Formula, Space group, System, Method, Remark, Result
YAgSn2Se4, P2/m, -, r2SCAN + spin-orbit coupling, "The undoped crystal's own electrons and holes change the coefficient by 10 μV/K or more up to 10¹⁸ per cm³ at 600 K and up to 10¹⁹ at 900 K, and the second set's often at heavier doping and lower temperature too. Those values hang on the gap, and on giving electrons and holes the same relaxation time. r2SCAN usually makes a gap too narrow. HSE06 gives these bands a gap of 0.90 eV", undoped Seebeck coefficient (300 K) 77 μV/K
TiTa(PO4)3, No. 161, at 300 K, r2SCAN meta-GGA, -, frequency below which heat is carried in 100 nm grains (50%) 88 cm-1; frequency below which heat is carried in 100 nm grains (90%) 316 cm-1
Mg2TiIr5B2, P4/mbm, "neutral Mg vacancy, Mg-rich", r2SCAN meta-GGA, ends as Ti on Mg's site beside a vacancy of Ti, change of net moment 0.0 μB
CuInW2O8, No. 15, "vacancy on the tungsten sublattice, in the growth that favours it most", r2SCAN with HSE06 band edges, further charges may be stable, formation energy with Fermi level in mid gap 1.90 eV
CaBi(BO3)2, No. 148, -, r2SCAN meta-GGA, -, electron density of states mass 2.8 m_e; effective density of conduction states at 300 K 1.2e+20 per cm³; hole mass 7.3 m_e; hole density of states mass 20 m_e; effective density of valence states at 300 K 2.2e+21 per cm³; distance to the next valence band of its spin 0.86 eV
HfZrMnRu, No. 99, -, r2SCAN + spin-orbit coupling, -, "orbital moments (spins along c, Hf) -0.040 μB; orbital moments (spins along c, Zr) -0.009 μB; orbital moments (spins along a, Hf) -0.041 μB; orbital moments (spins along a, Zr) -0.023 μB"
Co5Ni, Cmmm, -, r2SCAN + spin-orbit coupling, -, "orbital moments (spins along b, Ni) 0.045 μB"
Ce2CrN3, No. 71, -, r2SCAN + spin-orbit coupling, -, magnetic anisotropy constant 1.97 MJ/m³; magnetic anisotropy energy 1.0 meV per magnetic atom